First-principles data

r²SCAN+rVV10 run on a CuInP2S6-type monolayer of CuInP2S6, lowest form kept from a search in a 1×2 cell, on the polar form's lattice, space group P21 (remark: not checked against measurements; only roughly relaxed, and may have returned to the polar or another known form) finished: energy difference from the polar phase = -37 meV per 10-atom cell, magnitude of the electrostatic potential step across it = 0.000 V, geometric thickness (between the outermost planes of atomic centers) = 3.66 Å
r²SCAN+rVV10 run on a CuInP2S6-type monolayer of CuInP2Se6, in a form with the mobile ion in the middle plane, moved towards the phosphorus, on the polar form's lattice (remark: not checked against measurements) finished: energy difference from the polar phase = 115.47 meV per 10-atom cell